revPBE run on Cd3Se3TeZn (P3m1), Sb_{Te} center, 1 in 4 (remark: doubtful: the moment doesn't fit the electron count, so bands are partly filled on this k-mesh) finished: net spin moment of the cell = 0.556 μB, largest spin moment on one atom = 0.227 μB
rev-vdW-DF2 run on Al2CHf4N (P-3m1) finished: density of states within about 0.4 eV of the Fermi level = 0.322 states/eV per atom